TiAuIn in F-43m
functional: HSE06
calculated least direct gap: 1.16 eV
calculated band gap with spin-orbit coupling: 0.67 eV
calculated least direct gap with spin-orbit coupling: 1.07 eV

tetragonal Cu$_{8}$Ge in I4/mmm, tetragonal
functional: r2SCAN
interband ε2 (0.5 eV): 112
interband ε2 (0.75 eV): 68
interband ε2 (1 eV): 27
interband ε2 (1.25 eV): 15
interband ε2 (1.5 eV): 10
interband ε2 (2 eV): 6.7